Simulation summary

WS2 (2H, freestanding monolayer, 2% biaxial compression) with F in place of one S atom | HSE06 (remark: such sites, shapes and spins missed their lab check) | N_↑ − N_↓ (q = +1) 0.0 μ_B | F–W bond length to the nearest neighbor (q = +1) 2.18 Å | Bader charge on F (q = +1) -0.73 e | N_↑ − N_↓ (q = 0) 1 μ_B | F–W bond length to the nearest neighbor (q = 0) 2.13 Å | Bader charge on F (q = 0) -0.74 e
4H-SiC (P63mc), Cl on C's site next to Sc on Si's site, 4H polytype, charge 0, on the C site with 4 Si at 1.89 Å and the Si site with 4 C at 1.88 to 1.89 Å, atom: Cl with 3 Si at 2.23 to 2.65 Å and 1 Sc at 2.47 Å, part of the defect | HSE06 ΔSCF on r²SCAN geometries (remark: such values missed their lab check, which had only other elements) | Cl 2p BE shift referenced to the chlorine-on-carbon defect with charge +3 -1.83 eV
gas-phase reaction Mo(CH2CHCH2)4 + HCl → Mo(CH2CHCH2)3Cl + CH3CHCH2 | PW6B95-D3(BJ)//ωB97X-D3(BJ) (remark: the same calculation in ωB97M-V missed its lab check on transition metals' reaction enthalpies) | ΔrH(298 K) -58.2 kJ mol⁻¹
reaction [Sc(C2O4)(H2O)5]⁺(aq) ⇌ [Sc(C2O4)(OH)(H2O)4](aq) + H⁺(aq), ligand, in any protonation state: oxalate | r²SCAN-D4/SMD//B3LYP-D4 with no outer waters and a literature proton hydration energy (remark: the same calculation in ωB97M-V/SMD missed its lab check; the method's mean absolute error on like measurements is 4.0 log units) | −log₁₀ Ka (T = 25 °C) 3.4
nickel (Ni) (No. 225), freestanding [111]-oriented nanowire, 0.47 nm in diameter,, 10-atom repeat unit, axial transport at 300 K | RPBE on rescaled PBEsol geometries (remark: not checked against measurements; a lower magnetic state may have been missed; very sensitive to the Fermi level) | ballistic conductance 2.42 G₀ | ballistic conductance per unit cross-sectional area 1.03 ×10¹⁵ S/m² | bulk-normalized ballistic conductance per area 0.620 | bulk-normalized conductivity (CRTA, same τ as bulk) 0.562 | ratio of majority-spin to total ballistic conductance 41 %
α-cristobalite SiO2(101) surface with 4.9 single silanol groups per nm², band of the symmetric N-H stretch of NH2 bonded to N and Ru (one mode per cell) at the reacting site after the step O-Ru(EtCp)* + N2H4 → O-Ru(NHNH2)* + EtCpH (earlier: Ru(EtCp)(dmpd) binds at O-H and loses dmpd as Hdmpd; dmpd = 2,4-dimethylpentadienyl), A_cell = 1.6 nm² | PBEsol (remark: not checked against measurements; the product may have lower forms) | out-of-plane IR intensity per cell 1.9 km/mol
B2H6 on the bare (0001) facet of hexagonal La2O3, non-dissociative adsorption, θ = 0.83 nm⁻² | rev-vdW-DF2//r²SCAN+rVV10 (remark: not checked against measurements; at best metastable, as a reacted form is lower in r2SCAN+rVV10) | adsorption energy, negative when adsorption is favourable -0.30 eV
a-GaZnO (Ga:Zn = 2:1), Ga atom (bonded to 4 O at 1.86 to 1.98 Å), pristine, quenched model 4 | r2SCAN (remark: such values missed their lab check; a learned potential made the glass; the sign means little, as η is near 1) | ⁷¹Ga quadrupolar coupling constant C_Q -19.3 MHz | quadrupolar asymmetry 0.90
polar orthorhombic (Pca21) HfO2 with Tb on 6.25% of the cation sites and compensating vacancies on 1.56% of the O sites, stress-free, one quasi-random Hf30Tb2O63 cell, uniform polarization reversal with the polar and spacer layers swapping roles | LDA (remark: not checked against measurements) | energy difference between the reversed and initial states at fixed dopant positions 18.9 meV per formula unit | ½ΔP on switching, c-axis component 51.4 μC/cm2
wurtzite gallium(III) nitride, pair made of Mn replacing Ga and Ca replacing Ga, μ_tot(q = -1) = 4 μB, μ_tot(q = -2) = 5 μB | HISS (remark: the pair isn't bound at some charges; this method missed its lab check) | (-1/-2) thermodynamic transition level above the valence band edge 2.54 eV | (-1/-2) thermodynamic transition level below the conduction band edge 1.52 eV
beta-gallium(III) oxide, pair made of Ca replacing Ga and Be replacing Ga, charge 0, at a 6-fold site of Ga and a 4-fold site of Ga, C1 symmetry, local vibrational mode: the highest of 2 | r2SCAN (remark: its lab check passed, but had no case like this) | ¹⁶O → ¹⁸O isotope shift of the harmonic frequency for an O atom 1.56 Å from the defect Be atom -8.9 cm^-1
tetragonal (P42/nmc) ZrO2 with Nd on 6.25% of the cation sites and compensating vacancies on 1.56% of the O sites, clamped to the polar phase's (111) plane at +2% biaxial strain, in its own lowest orientation, one quasi-random Zr30Nd2O63 cell | LDA (remark: the same calculation in r2SCAN+rVV10 missed its lab check; the tetragonal cell is distorted, and is tetragonal only on average; linear only in small fields) | mean static dielectric constant at fixed strain 39.5 | out-of-plane static permittivity at fixed strain, fourfold axis about 55° from the film normal 29.5 | lowest principal clamped static permittivity ε^S 21.8 | ε2^S (static, ε1^S ≤ ε2^S ≤ ε3^S, principal values) 37.3 | highest principal component of the static clamped-strain permittivity 59.5
cubic STO (No. 221), As replacing O, growth conditions chosen to minimise the dopant's formation energy, chemical potentials of -0.14 eV (As) and -4.27 eV (O) referenced to the elements | r²SCAN with HSE06 band edges (remark: not checked against measurements) | E_form at the VBM (q = +6) -7.86 eV | E_form at the VBM (q = +2) -0.22 eV
HfF4(100), ligand transfer F* + Sn(CH3)4 → CH3* + SnF(CH3)3, which hands CH3 to a top Hf atom (originally bonded to 6 F), A = 1.52 nm² per surface cell | HSE06-D3(BJ)//r²SCAN+rVV10 (remark: not checked against measurements) | energy of the most stable bound state found, relative to the separated reactants -0.75 eV | reaction energy from the deepest bound state found to the separated products 1.91 eV
W substituting for Co at the Σ5 (310)[001] symmetric tilt grain boundary in fluorite CoSi2, Co substitutional site, 1.4 Å off the boundary plane, 1 solute/0.89 nm² | r2SCAN (remark: not checked against measurements; a lower, rearranged form isn't counted) | segregation energy from its most stable form, off the lattice sites beside an empty Co site, in bulk CoSi2 (negative if bound) -1.30 eV
niobium disilicide (NbSi2) (No. 180), copper impurity atoms dissolved, rich limits from the elemental reference phases or the onset of spontaneous vacancy formation, neglecting secondary compound phases | RPBE on r²SCAN geometries (remark: the same calculation in r2SCAN missed its lab check) | equilibrium activation energy for diffusion by the Si vacancy mechanism, relative to its most stable site (Nb-rich limit) 2.30 eV | equilibrium Ea for Si-vacancy-assisted diffusion from the ground-state site, Si-rich 3.09 eV